Calculated properties

At the r2SCAN meta-GGA level, orthorhombic CaPd3Bi in No. 74 shows a volume of 20.5 Å^3/atom.